Within rVV10, an Al-on-Ga substitution (Al_{Ga}) (site 3 of 4) in Ga₄TeSe₃ (Pmn2₁, No. 31) (1 of 16 replaced) is found to have a ΔE_sub of -0.39 eV.

Within DFT (LDA), an In-on-Si substitution (In_{Si}) in Co₂ZrSi₂ (I4/mmm, No. 139) (1 of 10 replaced) (remark: doubtful: it includes the strain energy of another functional's geometry) is found to have a ΔE_sub of 3.26 eV.